Compound & Space group & Theory & Result \\
\hline
La2PdZrS5 & Cmc21 & r2SCAN meta-GGA & n(S 3p) per atom summed over filled states 4.6; centre of gravity of the occupied S 3p states with respect to the Fermi energy -3.86 eV \\
Ni5ZnSe & P4/mmm & r2SCAN meta-GGA & n(Ni 3d) per atom summed over filled states 8.9; centre of gravity of the occupied Ni 3d states with respect to the Fermi energy -1.77 eV; n(Zn 3d) per atom summed over filled states 10; centre of gravity of the occupied Zn 3d states with respect to the Fermi energy -7.06 eV; n(Se 4p) per atom summed over filled states 4.6; centre of gravity of the occupied Se 4p states with respect to the Fermi energy -6.15 eV \\
C14H11N2NdO11 & P-1 & r2SCAN+rVV10 & n(N 2p) per atom summed over filled states 3.5; band center ε_2p − E_VBM of occupied N states -3.72 eV; n(H 1s) per atom summed over filled states 0.5; band center ε_1s − E_VBM of occupied H states -6.21 eV; n(Nd 5d) per atom summed over filled states 1.2; band center ε_5d − E_VBM of occupied Nd states -3.20 eV \\
Ga3Au4Ca2Sb & P-4m2 & r2SCAN meta-GGA & n(Sb 5s) per atom summed over filled states 1.7; centre of gravity of the occupied Sb 5s states with respect to the Fermi energy -9.65 eV; n(Sb 5p) per atom summed over filled states 3.6; centre of gravity of the occupied Sb 5p states with respect to the Fermi energy -3.79 eV \\
perovskite CoYbO3 & - & r2SCAN+U & n(Yb 5d) per atom summed over filled states 1.1; band center ε_5d − E_VBM of occupied Yb states -3.53 eV; n(Yb 4f) per atom summed over filled states 13; band center ε_4f − E_VBM of occupied Yb states -1.43 eV; n(Co 3d) per atom summed over filled states 7.1; band center ε_3d − E_VBM of occupied Co states -2.63 eV \\
MgAgZn & Immm & r2SCAN meta-GGA & n(Ag 4d) per atom summed over filled states 9.9; centre of gravity of the occupied Ag 4d states with respect to the Fermi energy -5.38 eV; n(Zn 3d) per atom summed over filled states 10; centre of gravity of the occupied Zn 3d states with respect to the Fermi energy -7.68 eV \\
TaGaSr2O6 & C2/m & r2SCAN meta-GGA & n(Ga 4s) per atom summed over filled states 0.5; band center ε_4s − E_VBM of occupied Ga states -6.21 eV; n(Ga 4p) per atom summed over filled states 0.7; band center ε_4p − E_VBM of occupied Ga states -3.95 eV; n(Ta 5d) per atom summed over filled states 2.4; band center ε_5d − E_VBM of occupied Ta states -3.57 eV \\
2H-VS2 & - & r2SCAN+rVV10 & n(V 3d) per atom summed over filled states 3.8; band center ε_3d − E_VBM of occupied V states -2.77 eV; n(S 3p) per atom summed over filled states 4.4; band center ε_3p − E_VBM of occupied S states -3.39 eV \\
La3P2S & P-3m1 & r2SCAN+rVV10 & n(La 5d) per atom summed over filled states 2.0; n(La 4f) per atom summed over filled states 0.2; centre of gravity of the occupied La 4f states with respect to the Fermi energy -2.36 eV; n(P 3p) per atom summed over filled states 3.8; centre of gravity of the occupied P 3p states with respect to the Fermi energy -2.42 eV; n(S 3p) per atom summed over filled states 4.6 \\
W2MnRbO8 & C2/m & r2SCAN+U & n(O 2p) per atom summed over filled states 4.9; band center ε_2p − E_VBM of occupied O states -2.68 eV \\
Th2CeSr3P6 & C2/m & r2SCAN+rVV10 & n(P 3p) per atom summed over filled states 4.2; band center ε_3p − E_VBM of occupied P states -1.24 eV \\
KCoFe(PO4)2 & P21/c & r2SCAN+U & n(P 3p) per atom summed over filled states 1.0; band center ε_3p − E_VBM of occupied P states -5.68 eV; n(O 2p) per atom summed over filled states 5.1; band center ε_2p − E_VBM of occupied O states -3.49 eV \\
AlTl2LiF6 & Fm-3m & r2SCAN meta-GGA & n(Tl 6s) per atom summed over filled states 1.8; band center ε_6s − E_VBM of occupied Tl states -1.66 eV; n(Tl 6p) per atom summed over filled states 0.4; band center ε_6p − E_VBM of occupied Tl states -3.69 eV; n(Al 3p) per atom summed over filled states 0.6; band center ε_3p − E_VBM of occupied Al states -4.83 eV \\
Ga4Cu2RhSr & R-3m & r2SCAN meta-GGA & n(Rh 4d) per atom summed over filled states 8.5; centre of gravity of the occupied Rh 4d states with respect to the Fermi energy -2.85 eV; n(Cu 3d) per atom summed over filled states 9.7; centre of gravity of the occupied Cu 3d states with respect to the Fermi energy -3.54 eV; n(Ga 4s) per atom summed over filled states 1.2; centre of gravity of the occupied Ga 4s states with respect to the Fermi energy -6.50 eV \\
Rb2KHfOF5 & I4mm & r2SCAN meta-GGA & n(Rb 4p) per atom summed over filled states 6.0; band center ε_4p − E_VBM of occupied Rb states -9.21 eV; n(K 3p) per atom summed over filled states 6.0; band center ε_3p − E_VBM of occupied K states -10.82 eV; n(Hf 5d) per atom summed over filled states 1.7; band center ε_5d − E_VBM of occupied Hf states -3.05 eV \\
Cu4Y3P4O2 & I4/mmm & r2SCAN meta-GGA & n(O 2p) per atom summed over filled states 4.9; centre of gravity of the occupied O 2p states with respect to the Fermi energy -3.85 eV \\